| Crystal | Symmetry | Functional | Result |
|---|---|---|---|
| antifluorite Rb₂S | Fm3̄m | r2SCAN+rVV10 shifted to the HSE06 gap | refractive index at long wavelengths 1.78; electronic permittivity 3.16; refractive index at 589 nm 1.85; Abbe number 13; onset of direct absorption at 1 per μm 3.39 eV; theoretical onset above band gap 0.41 eV |
| NaSn₂MoF₈ | P1̄ | r2SCAN+U shifted to the HSE06 gap | refractive index at long wavelengths 1.69; electronic permittivity 2.85; refractive index at 589 nm 1.73; birefringence at long wavelengths 0.045; birefringence at 589 nm 0.056; Abbe number 23 |
| C₈H₈N₁₈O₈ | P1̄ | r2SCAN+rVV10 shifted to the HSE06 gap | refractive index at long wavelengths 1.84; electronic permittivity 3.38; refractive index at 589 nm 1.92; birefringence at long wavelengths 0.609; birefringence at 589 nm 0.726; Abbe number 11 |
| C₂H₃ClOS | Pnma | r2SCAN+rVV10 shifted to the HSE06 gap | refractive index at long wavelengths 1.75; electronic permittivity 3.06; refractive index at 589 nm 1.78; birefringence at long wavelengths 0.293; birefringence at 589 nm 0.329; Abbe number 31 |
| Tl₂TiS₄ | Pbca | r2SCAN+rVV10 shifted to the HSE06 gap | refractive index at long wavelengths 2.95; electronic permittivity 8.68; refractive index at 589 nm 3.81; birefringence at long wavelengths 0.188; birefringence at 589 nm 0.995; onset of direct absorption at 1 per μm 2.05 eV |
| CsRbK2OCl2 | I4mm | r2SCAN+rVV10 shifted to the HSE06 gap | refractive index at long wavelengths 1.61; electronic permittivity 2.58; refractive index at 589 nm 1.65; birefringence at long wavelengths 0.087; birefringence at 589 nm 0.116; onset of direct absorption at 1 per μm 2.67 eV |
| Rb₃K₃HgBr₈ | R3̄m | r2SCAN+rVV10 shifted to the HSE06 gap | refractive index at long wavelengths 1.67; electronic permittivity 2.79; refractive index at 589 nm 1.71; birefringence at long wavelengths 0.001; birefringence at 589 nm 0.000; Abbe number 23 |
| NiIrSe6 | P-1 | r2SCAN shifted to the HSE06 gap | refractive index at long wavelengths 3.59; electronic permittivity 12.9; refractive index at 589 nm 4.00; birefringence at long wavelengths 0.604; birefringence at 589 nm 1.245; onset of direct absorption at 1 per μm 1.08 eV |
| marcasite-type OsP₂ | Pnnm | r2SCAN shifted to the HSE06 gap | refractive index at long wavelengths 3.80; electronic permittivity 14.4; refractive index at 589 nm 4.28; birefringence at long wavelengths 0.372; birefringence at 589 nm 0.459; onset of direct absorption at 1 per μm 1.81 eV |
| Ra₂AgIO₆ | Fm3̄m | r2SCAN shifted to the HSE06 gap | refractive index at long wavelengths 2.06; electronic permittivity 4.25; refractive index at 589 nm 2.16; onset of direct absorption at 1 per μm 2.38 eV; theoretical onset above band gap 0.56 eV; onset of direct absorption at 10 per μm 3.70 eV |
| C16H11BrCl2O2 | P-1 | r2SCAN+rVV10 shifted to the HSE06 gap | refractive index at long wavelengths 1.87; electronic permittivity 3.48; refractive index at 589 nm 1.96; birefringence at long wavelengths 0.384; birefringence at 589 nm 0.499; Abbe number 10 |
| Cs₂Te₄O₉ | I4̄2d | r2SCAN shifted to the HSE06 gap | refractive index at long wavelengths 1.96; electronic permittivity 3.86; refractive index at 589 nm 2.03; birefringence at long wavelengths 0.007; birefringence at 589 nm 0.008; Abbe number 21 |
| BaAg2HfSe4 | I222 | r2SCAN+rVV10 shifted to the HSE06 gap | refractive index at long wavelengths 2.61; electronic permittivity 6.83; refractive index at 589 nm 2.92; birefringence at long wavelengths 0.087; birefringence at 589 nm 0.117; onset of direct absorption at 1 per μm 1.89 eV |
| Na2Ni2NpSe4 | P-1 | r2SCAN shifted to the HSE06 gap | refractive index at long wavelengths 2.93; electronic permittivity 8.59; refractive index at 589 nm 2.37; birefringence at long wavelengths 0.776; birefringence at 589 nm 0.460; onset of direct absorption at 1 per μm 1.54 eV |
| Ba₅Bi₂OTe | P4/mmm | r2SCAN shifted to the HSE06 gap + spin-orbit coupling | refractive index at long wavelengths 3.02; electronic permittivity 9.11; refractive index at 589 nm 2.95; birefringence at long wavelengths 0.185; birefringence at 589 nm 0.140; onset of direct absorption at 1 per μm 0.57 eV |
| Mg₂ZnMnO₄ | I4̄2m | r2SCAN+U shifted to the HSE06 gap | refractive index at long wavelengths 1.80; electronic permittivity 3.26; refractive index at 589 nm 1.86; birefringence at long wavelengths 0.006; birefringence at 589 nm 0.014; onset of direct absorption at 1 per μm 2.74 eV |
| KTlWF6 | P-31c | r2SCAN+U shifted to the HSE06 gap | refractive index at long wavelengths 1.59; electronic permittivity 2.54; refractive index at 589 nm 1.63; birefringence at long wavelengths 0.012; birefringence at 589 nm 0.012; onset of direct absorption at 1 per μm 3.22 eV |
| Na₈Sb₂S | C2/m | r2SCAN+rVV10 shifted to the HSE06 gap | refractive index at long wavelengths 2.58; electronic permittivity 6.68; refractive index at 589 nm 3.06; birefringence at long wavelengths 0.108; birefringence at 589 nm 0.266; onset of direct absorption at 1 per μm 1.34 eV |
| SnNb(PO₄)₂ | C2/m | r2SCAN shifted to the HSE06 gap | refractive index at long wavelengths 1.89; electronic permittivity 3.56; refractive index at 589 nm 1.95; birefringence at long wavelengths 0.081; birefringence at 589 nm 0.083; onset of direct absorption at 1 per μm 2.34 eV |
| YTa₃O₉ | Pnma | r2SCAN shifted to the HSE06 gap | refractive index at long wavelengths 2.17; electronic permittivity 4.70; refractive index at 589 nm 2.22; birefringence at long wavelengths 0.073; birefringence at 589 nm 0.085; Abbe number 32 |
| RbK₂YbV₂O₈ | P3̄m1 | r2SCAN shifted to the HSE06 gap | refractive index at long wavelengths 1.71; electronic permittivity 2.94; refractive index at 589 nm 1.73; birefringence at long wavelengths 0.044; birefringence at 589 nm 0.045; Abbe number 54 |
| CaZr(AsO₄)₂ | C2/m | r2SCAN shifted to the HSE06 gap | refractive index at long wavelengths 1.76; electronic permittivity 3.10; refractive index at 589 nm 1.78; birefringence at long wavelengths 0.046; birefringence at 589 nm 0.047; Abbe number 47 |
| Na₃PtSc₃O₈ | R3̄m | r2SCAN shifted to the HSE06 gap | refractive index at long wavelengths 1.94; electronic permittivity 3.78; refractive index at 589 nm 1.99; birefringence at long wavelengths 0.169; birefringence at 589 nm 0.186; Abbe number 31 |
| C₈N₄S₃ | P2₁/c | r2SCAN+rVV10 shifted to the HSE06 gap | refractive index at long wavelengths 2.04; electronic permittivity 4.17; refractive index at 589 nm 2.21; birefringence at long wavelengths 0.549; birefringence at 589 nm 0.686; onset of direct absorption at 1 per μm 2.37 eV |
| LiCoTiSe3 | P21/m | r2SCAN shifted to the HSE06 gap | refractive index at long wavelengths 3.48; electronic permittivity 12.1; refractive index at 589 nm 3.37; birefringence at long wavelengths 1.137; birefringence at 589 nm 0.812; onset of direct absorption at 1 per μm 0.85 eV |
| CsEu(SO₄)₂ | P3̄ | r2SCAN shifted to the HSE06 gap | refractive index at long wavelengths 1.59; electronic permittivity 2.53; refractive index at 589 nm 1.64; birefringence at long wavelengths 0.028; birefringence at 589 nm 0.028; Abbe number 10 |
| NaCd₂GaS₄ | I4̄2m | r2SCAN shifted to the HSE06 gap | refractive index at long wavelengths 2.18; electronic permittivity 4.77; refractive index at 589 nm 2.30; birefringence at long wavelengths 0.028; birefringence at 589 nm 0.021; Abbe number 13 |
| Sr₂CrNbO₆ | C2/m | r2SCAN+U shifted to the HSE06 gap | refractive index at long wavelengths 2.16; electronic permittivity 4.67; refractive index at 589 nm 2.23; birefringence at long wavelengths 0.012; birefringence at 589 nm 0.015; Abbe number 24 |
| LiTlPuCl5 | C2/c | r2SCAN+rVV10 shifted to the HSE06 gap | refractive index at long wavelengths 1.72; electronic permittivity 2.96; refractive index at 589 nm 1.75; birefringence at long wavelengths 0.042; birefringence at 589 nm 0.041; Abbe number 41 |
| SrZnO2 | P3121 | r2SCAN shifted to the HSE06 gap | refractive index at long wavelengths 1.84; electronic permittivity 3.40; refractive index at 589 nm 1.88; birefringence at long wavelengths 0.003; birefringence at 589 nm 0.004; Abbe number 28 |
| Na₂SrPbF₆ | R3 | r2SCAN shifted to the HSE06 gap + spin-orbit coupling | refractive index at long wavelengths 1.55; electronic permittivity 2.41; refractive index at 589 nm 1.57; birefringence at long wavelengths 0.007; birefringence at 589 nm 0.007; Abbe number 41 |
| KTl₂YBr₆ | R3 | r2SCAN shifted to the HSE06 gap + spin-orbit coupling | refractive index at long wavelengths 1.90; electronic permittivity 3.61; refractive index at 589 nm 1.96; birefringence at long wavelengths 0.044; birefringence at 589 nm 0.052; Abbe number 20 |